Calculated properties

Ca-Mg-Ag-Sn compound CaMg2Ag2Sn2 (space group R-3m, no. 166), (0001) surface, outermost layer a half-occupied layer of Ca, subsurface Sn / DFT-r2SCAN / surface energy 0.74 J m⁻²